| formula | space group | case | theory | remark | substitution energy E_sub [eV] |
|---|---|---|---|---|---|
| GeSiCSn | Pmc21 | Bi_Sn, 1-in-8 replacement | DFT-r2SCAN | - | 1.24 |
| Ag2Al2S3Te | C2 | Cl_S (site 1 of 2), 1-in-12 replacement | DFT-HSE06 | - | 1.85 |
| InAlPSb | Pmc21 | Si_Sb, 1-in-8 replacement | SCAN+rVV10 | doubtful: it includes the strain energy of another functional's geometry | 0.70 |
| Ga5AlN4P2 | R3 | B substituting for Ga (next to 4 N), 1 in 10 | r2SCAN+rVV10 | - | 2.94 |
| ZrTiSe4 | P2/m | Sn substituting for Se (next to 1 Ti and 2 Zr), 1 in 16 | rVV10 | - | 2.22 |
| LaCo2 | Fd-3m | Fe substituting for Co, 1 in 16 | DFT-PBEsol | - | 0.18 |
| Ti3Pd5 | P4/mmm | Y_Pd (next to 5 Pd and 5 Ti), 1-in-20 replacement | DFT-r2SCAN | - | 1.49 |
| YAu2Ga2 | Cmme | Zn substituting for Ga (4-fold site), 1 in 12 | DFT-PBEsol | - | 0.22 |
| MgAu2Ga | P63/mmc | In_Ga, 1-in-8 replacement | r2SCAN+D3(BJ)+SOC | doubtful: it includes the strain energy of another functional's geometry | 0.19 |
| beta-GaS | P63/mmc | Sb substituting for Ga, 1 in 16 | PET-OMat-S (machine-learned potential) | doubtful: it includes the strain energy of another functional's geometry | 2.37 |
| Ti3C2N | C2/m | Zr_Ti (site 2 of 2), 1-in-15 replacement | r2SCAN+D3(BJ)-ATM+SOC | doubtful: it includes the strain energy of another functional's geometry | 0.58 |
| Ti2MnIr2NiAl2 | P-4m2 | Pt_Ir (site 1 of 2), 1-in-8 replacement | DFT-HSE06 | - | 0.02 |
| Cu3NbS3Se | R3m | As substituting for Se, 1 in 4 | r2SCAN+D3(BJ)+SOC | - | 1.85 |
| CaSeO3 | P21/c | Sb substituting for Se, 1 in 8 | r2SCAN+D4 | - | 0.39 |
| laitakarite (Bi4Se3) | - | O_Se (3-fold site), 1-in-12 replacement | r2SCAN+D4 | - | -0.49 |
| In3Ga5Se4S4 | P3m1 | I_Se (site 4 of 4), 1-in-12 replacement | HSE06+D3(BJ) | doubtful: it includes the strain energy of another functional's geometry | 1.74 |